r2SCAN+rVV10 gives the monoclinic MoO2 (010)/Zr3Al3C5 (0001) interface a work of separation of 2.90 J/m2, a shortest nearest-neighbor distance across the interface of 1.74 angstrom and a contact potential difference Φ(film) − Φ(substrate) of 1.93 eV.